EAM (force field) run on WPd4Au in Pmmm finished: volume = 15.8 Å³/atom
HSE run on scheelite lutetium niobate in I41/a finished: volume = 11.9 Å³/atom